formula  case  method  remark  result
c-CeO2(111) (fluorite, Fm-3m, free-standing slab, 6 cation layers)  1×2 cell, bare, doped with 2 Gd for Ce and 1 O vacancy per 102 Å² cell, dopants in the outermost cation layer  one-shot HSE06 on r²SCAN+rVV10 orbitals and geometries  not checked against measurements; one-shot gaps come out too wide in this compound; the k-mesh can miss a band edge; 4f levels left out  EA (surface nearest the dopants) 2.45 eV; E_EA at the face opposite the dopant side 2.76 eV; theoretical bandgap (counting any surface states) 4.4 eV
unsupported (0001) film of hexagonal (P-3m1) La2O3, 4 cation layers thick  indexed on a 3.9 × 3.9 × 6.1 Å cell, 2×2 cell, with 1 × (3 O replaced by 2 N) on each face per 53 Å² cell  HSE06 on r²SCAN+rVV10 geometries  not checked against measurements; the k-mesh can miss a band edge  E_vac − E_CBM(bulk) averaged over both faces 0.54 eV
free-standing (001) slab of polar orthorhombic (Pca21) ZrO2 with 8 cation layers  polar axis c, 1×2 cell, with 1 × (O²⁻ added on the positive face and O²⁻ taken off on the negative face) per 53 Å² cell  one-shot HSE06 on r²SCAN+rVV10 orbitals and geometries  not checked against measurements; the k-mesh can miss a band edge  χ (bulk CBM, P⁺ surface) 2.55 eV
a free-standing (111) film of 3 cation layers cut from polar orthorhombic (Pca21) Hf0.5Zr0.5O2  polar axis c, Hf and Zr in alternate planes, with 4 × (O replaced by 2 F) on each face per 45 Å² cell  one-shot HSE06 on r²SCAN+rVV10 orbitals and geometries  not checked against measurements; it may have no barrier to the lower form; only metastable; the k-mesh can miss a band edge  electron affinity (EA) on the face with negative polarisation charge 4.73 eV